Computed values

* ScInGaN3 (scandium indium gallium nitride) (Cm, No. 8): DFT (PBE) average distance d_avg from Ga to the 4 nearest atoms 1.981 Å
* In2AlGaAs4 (Pm), 3 + 3 superlattice: DFT (PBEsol) average distance d_avg from Ga to the 4 nearest atoms 2.466 Å, average distance d_avg from Al to the 4 nearest atoms 2.464 Å
* CdAlGaS4 (cadmium aluminum gallium sulfide) (P2, No. 3), 2/2 SL: DFT (PBE) average distance d_avg from Ga to the 4 nearest atoms 2.310 Å, average distance d_avg from Al to the 4 nearest atoms 2.276 Å
* InGaAl2P4 (indium gallium aluminum phosphide) (Pm, No. 6), 2/2 SL: DFT-LDA average distance d_avg from Ga to the 4 nearest atoms 2.372 Å, average distance d_avg from In to the 4 nearest atoms 2.490 Å